compound; space group; theory; density [g/cm³]; mean distance to the nearest neighbour [Å]; lattice constant a [Å]; lattice constant b [Å]; lattice constant c [Å]; mean distance from the Hf site to its 12 nearest neighbours [Å]
HfNbSiGe; #47; PBE; 8.912; 2.684; 3.750; 3.840; 4.815; 2.938